{"compound": "tantalum mononitride", "space_group": "P-6m2, no. 187", "system": "free-standing 0.72 nm thick (0001) film, 5 atomic layers, both faces Ta-terminated, with 6.7 N atoms/nm² adsorbed in an ordered layer on the top face, 300 K, current along [1-100]", "method": "RPBE on rescaled r²SCAN geometries", "remark": "not checked against measurements", "ballistic conductance divided by width (G_b/W) [G₀/nm]": 6.48, "Sharvin conductance per unit area [×10¹⁵ S/m²]": 0.690, "ballistic conductance per area normalized to the bulk value": 16.7, "ratio of electrical conductivity to that of the bulk for a common constant relaxation time": 13.9}
{"compound": "hafnium tetrabromide", "space_group": "C2/c, no. 15", "method": "rev-vdW-DF2", "remark": "has imaginary modes", "atomic volume [Å^3/atom]": 32.6}
{"compound": "InGaZnO4 in the amorphous state", "system": "In atom (bonded to 5 O; 2.91 Å from the defect) at an O vacancy (charge 0; the missing O was bonded to 3 In and 1 Zn; nearest metals In at 1.3 Å, In at 2.1 Å, Zn at 2.2 Å, In at 2.9 Å and Ga at 3.0 Å)", "method": "LAK on r²SCAN geometries", "remark": "such values missed their lab check, which had only other elements; a learned potential made the glass", "¹¹⁵In quadrupolar coupling constant C_Q [MHz]": -307}
{"compound": "elementary step RuI2* + * → RuI* + I* on Ru(0001)", "method": "optB88-vdW//rev-vdW-DF2", "remark": "the same calculation in rev-vdW-DF2 missed its lab check", "E_TS − E_IS, with the adsorbed reactant as initial state [eV]": 0.06}